DFT results

Within GGA-PBEsol, L12 Pt3Ga (Pm-3m) is found to have an electronic density of states at the Fermi level N(EF) of 0.654 states/eV per atom, an average band velocity magnitude at EF of 3.450 10⁵ m/s, a G_Hill of 94.49 GPa, an aggregate Young's modulus Y (VRH) of 251.8 GPa, an elastic stiffness c11 of 347.4 GPa and an elastic stiffness c12 of 201.6 GPa.
Within PET-OMat-S (machine-learned potential), C3 Hf1 V1 W1 (P3m1, trigonal) is found to have an E_form of -0.44 eV/atom.
C6 Pb1 Sn5 (P3m1, trigonal) was studied in GGA-PBEsol, where its V/N equals 16.2 Å3/atom.
chromium dibromide (P4₂/mnm, tetragonal) was studied in HSE, where its net spin moment equals 1.33 μB per atom.